Relaxed structures from a DFT study of these cases:
- perovskite BaTiO3 with 2 Ca for Ba and 2 Hf for Ti in 8 formula units; one quasi-random cell, stress-free
- perovskite CaHfO3; stress-free

They can include metastable forms, forms that only their symmetry keeps from distorting, and reference structures, such as a clean host or a free molecule. Many lattices were held, and may come from another functional. Learned potentials proposed many of the starting structures, and made any amorphous part.

A crystal, started in the perovskite structure (Ba3CaHfTi3O12), loosely relaxed in PBEsol with the lattice free:
{"group": "Cm", "cell": {"a": 11.234, "b": 11.23, "c": 8.212, "beta": 90.07}, "sites": [["Ba", "2a", 0.493, 0, 0.0007], ["Ba", "2a", 0.4937, 0, 0.5035], ["Ba", "4b", 0.2482, 0.2454, 0.0013], ["Ba", "4b", 0.25, 0.2464, 0.5006], ["Ca", "2a", 0.0017, 0, 0.0568], ["Ca", "2a", 0.0107, 0, 0.5495], ["Hf", "2a", 0.2503, 0.5, 0.2469], ["Hf", "2a", 0.2533, 0.5, 0.7461], ["O", "2a", 0.2397, 0.5, 0.492], ["O", "2a", 0.2428, 0, 0.4839], ["O", "2a", 0.2435, 0, 0.9839], ["O", "2a", 0.2695, 0.5, 0.9919], ["O", "4b", 0.0054, 0.2511, 0.4822], ["O", "4b", 0.1216, 0.369, 0.2282], ["O", "4b", 0.1235, 0.3683, 0.7491], ["O", "4b", 0.1242, 0.1212, 0.2337], ["O", "4b", 0.1258, 0.1213, 0.7313], ["O", "4b", 0.3743, 0.1257, 0.2424], ["O", "4b", 0.3752, 0.1265, 0.7434], ["O", "4b", 0.3831, 0.374, 0.241], ["O", "4b", 0.3852, 0.3748, 0.715], ["O", "4b", 0.4961, 0.2626, 0.9816], ["Ti", "2a", 0.2424, 0, 0.2614], ["Ti", "2a", 0.2424, 0, 0.7617], ["Ti", "4b", 0.4977, 0.2515, 0.7622], ["Ti", "4b", 0.4979, 0.2498, 0.263]]}

A crystal, started in the perovskite structure (Ba3CaHfTi3O12), relaxed in PBEsol with the lattice free:
{"group": "Cm", "cell": {"a": 11.259, "b": 11.232, "c": 4.106, "beta": 90.47}, "sites": [["Ba", "2a", 0.0023, 0.5, 0.0054], ["Ba", "4b", 0.2471, 0.2538, 0.0041], ["Ca", "2a", 0.4864, 0.5, 0.1087], ["Hf", "2a", 0.2476, 0, 0.4921], ["O", "2a", 0.2494, 0, 0.9841], ["O", "2a", 0.259, 0.5, 0.9728], ["O", "4b", 0.118, 0.1274, 0.457], ["O", "4b", 0.1293, 0.3763, 0.4894], ["O", "4b", 0.3776, 0.3781, 0.4694], ["O", "4b", 0.3797, 0.1302, 0.4787], ["O", "4b", 0.4986, 0.2559, 0.9672], ["Ti", "2a", 0.2454, 0.5, 0.527], ["Ti", "4b", 0.4948, 0.2573, 0.5274]]}

A crystal, started in the perovskite structure (Ba3CaHfTi3O12), relaxed in r2SCAN+rVV10 with the lattice free:
{"group": "Cm", "cell": {"a": 11.291, "b": 11.261, "c": 4.103, "beta": 90.44}, "sites": [["Ba", "2a", 0.0024, 0.5, 0.0037], ["Ba", "4b", 0.247, 0.2535, 0.002], ["Ca", "2a", 0.4868, 0.5, 0.0925], ["Hf", "2a", 0.2473, 0, 0.4921], ["O", "2a", 0.2472, 0, 0.9854], ["O", "2a", 0.2598, 0.5, 0.9729], ["O", "4b", 0.118, 0.1272, 0.4622], ["O", "4b", 0.1298, 0.3767, 0.4901], ["O", "4b", 0.3785, 0.3786, 0.4715], ["O", "4b", 0.3794, 0.1302, 0.4818], ["O", "4b", 0.4984, 0.2571, 0.9682], ["Ti", "2a", 0.2456, 0.5, 0.5254], ["Ti", "4b", 0.4945, 0.2583, 0.5266]]}

A crystal, started in the perovskite structure (Ba3CaHfTi3O12), relaxed in LDA with the lattice free:
{"group": "Cm", "cell": {"a": 11.157, "b": 11.138, "c": 8.093, "beta": 90.25}, "sites": [["Ba", "2a", 0.0044, 0.5, 0.0038], ["Ba", "2a", 0.0055, 0.5, 0.5002], ["Ba", "4b", 0.2471, 0.2538, 0.0006], ["Ba", "4b", 0.2491, 0.2546, 0.5017], ["Ca", "2a", 0.4837, 0.5, 0.0476], ["Ca", "2a", 0.4952, 0.5, 0.5557], ["Hf", "2a", 0.2455, 0, 0.2463], ["Hf", "2a", 0.2493, 0, 0.747], ["O", "2a", 0.2241, 0, 0.4929], ["O", "2a", 0.2581, 0.5, 0.4881], ["O", "2a", 0.2587, 0.5, 0.9879], ["O", "2a", 0.2635, 0, 0.9931], ["O", "4b", 0.0042, 0.2357, 0.4849], ["O", "4b", 0.115, 0.1262, 0.2128], ["O", "4b", 0.1186, 0.1278, 0.7455], ["O", "4b", 0.1275, 0.3752, 0.2455], ["O", "4b", 0.1288, 0.3761, 0.7442], ["O", "4b", 0.3758, 0.3782, 0.2336], ["O", "4b", 0.3772, 0.1308, 0.2533], ["O", "4b", 0.3782, 0.3784, 0.7367], ["O", "4b", 0.38, 0.1298, 0.7262], ["O", "4b", 0.4927, 0.2472, 0.9857], ["Ti", "2a", 0.2487, 0.5, 0.7611], ["Ti", "2a", 0.2491, 0.5, 0.2617], ["Ti", "4b", 0.4965, 0.255, 0.763], ["Ti", "4b", 0.4968, 0.2565, 0.2618]]}
